Simulation summary

Task: estimate the HSE06 result for CuIr2O6 (P321).
Answer: highest Cu on-site moment magnitude within atom-centered spheres 1.00 μB, highest Ir on-site moment magnitude within atom-centered spheres 0.63 μB and highest O on-site moment magnitude within atom-centered spheres 0.35 μB

Q: What does r²SCAN give for BaCuGe2 (Cmcm) (remark: metallic, and in good metals electrons carry most of the heat)?
A: The Pugh's ductility index (B/G) is 1.71, the v_l is 4.11 km/s, the S-wave velocity V_S is 2.36 km/s, the v_m is 2.62 km/s, the Θ_D is 275 K and the glass limit of κ_lat is 0.61 W m⁻¹ K⁻¹.

Task: estimate the r²SCAN result for YZr3Ir2 (Pmc2_1).
Answer: DOS at E_F with SOC 0.79 per eV per atom and cohesive energy E_c including the spin-orbit interaction 6.39 eV per atom

Task: estimate the r²SCAN result for Mn2Fe (I4/mmm).
Answer: optical absorption per unit volume of a small spherical particle in water between 400 and 700 nm 16 μm²/μm³ and optical absorption per unit volume of a small spherical particle in water between 700 and 1350 nm 3.7 μm²/μm³